formula, space group, system, functional, remark, result
neutral Al atom interacting with a neutral V atom in vacuum, -, lowest-lying electronic state obtained, scalar-relativistic r2SCAN, -, highest occupied molecular orbital energy at a separation of 0.45 Å -4.54 eV; highest occupied molecular orbital energy at a separation of 0.5 Å -4.91 eV; highest occupied molecular orbital energy at a separation of 0.6 Å -5.24 eV; highest occupied molecular orbital energy at a separation of 0.7 Å -4.93 eV; highest occupied molecular orbital energy at a separation of 0.8 Å -3.73 eV; highest occupied molecular orbital energy at a separation of 0.9 Å -3.36 eV
cubic diamond (carbon), -, "substitutional Ge impurity, defect charge of 0", r2SCAN meta-GGA, such values missed their lab check, "initial-state contribution to the C 1s XPS binding-energy shift from the pristine crystal, averaged over 4 atoms 1.8 Å from the defect centre -1.05 eV; initial-state contribution to the C 1s XPS binding-energy shift from the pristine crystal, averaged over 11 atoms 2.6 Å from the defect centre 0.07 eV; initial-state contribution to the C 1s XPS binding-energy shift from the pristine crystal, averaged over 4 atoms 3.0 Å from the defect centre 0.11 eV"
MoIr3, P63/mmc, -, r2SCAN meta-GGA, not checked against measurements, "(ħω_p,a)² 30.1 eV²; square of the intraband plasma energy along the c axis 32.1 eV²"
low-density amorphous InGaZnO4 (5.53 g/cm³), -, "O atom (neighbours Ga at 1.85 Å (which has 3 O), Zn at 1.94 Å (4 O), In at 2.12 Å (6 O); 2.89 Å from the defect) at an O vacancy (charge 0; the missing O was bonded to 1 In, 1 Ga and 1 Zn; nearest metals Ga at 1.6 Å, In at 1.8 Å, Zn at 1.9 Å, Zn at 3.1 Å and Zn at 3.1 Å), 1 eV broadening applied, energy calibrant: measured ZnO peak", LAK with a full core hole on r2SCAN geometries, not checked against measurements; a learned potential made the glass; includes a lasting rearrangement of the glass, O K-edge σ_abs at peak 1 of 4 0.74 Mb; O K-edge absorption cross section at the 2nd of 4 peaks 0.84 Mb; O K-edge XANES intensity at the top of peak 3 of 4 (as a cross section) 0.67 Mb; maximum cross-section of the 4th of 4 peaks in the O K-edge absorption spectrum 0.38 Mb
Ta(CH3O)5 adsorbed on Al-terminated Al3Ta(110) precovered with 7.5 CH3 per nm², -, 1.86 nm² cell, rev-vdW-DF2, -, adsorption-induced work function shift Δφ -0.10 eV; highest harmonic vibrational frequency of the adsorbate 2985 1/cm
amorphous TiO2 surface with an OH density of 4.1 nm⁻², -, "reaction MoO2Cl2 → MoO2Cl* + Cl*, in-plane cell area 1.46 nm²", rev-vdW-DF2//r2SCAN+rVV10, r2SCAN+rVV10 missed its lab check on barriers; one patch of a glass that a learned potential made, reaction barrier from the adsorbed state 0.44 eV; transition-state energy referenced to the reactants at infinite separation -0.63 eV
wurtzite AlN with 16.7% Ca and 16.7% Hf on the cation sublattice, -, "(0001) epitaxial film, -1% biaxial strain, alloy modeled by one Al32Ca8Hf8N48 SQS", r2SCAN+rVV10, the same calculation in HSE06 missed its lab check, computed VBM–CBM gap (counting any defect levels) 2.17 eV
clean Si(001)-(2×1) surface with a nearby P atom in the nearest equivalent top site without a bond to the reaction site, -, "reaction AsH3(g) → AsH2* + H* (dissociative adsorption) at the two atoms of one dimer (bare Si and bare Si), in-plane supercell area 2.36 nm²", transition-state theory on rev-vdW-DF2//r2SCAN+rVV10, r2SCAN+rVV10 missed its lab check on barriers; the adsorbed state is at another site, "lg(k/s⁻¹), adsorbed state → TS, at 400 °C 8.5; lg(k/s⁻¹), adsorbed state → TS, at 600 °C 9.5; lg(k/s⁻¹), adsorbed state → TS, at 800 °C 10.1; lg(k/s⁻¹), adsorbed state → TS, at 1000 °C 10.5"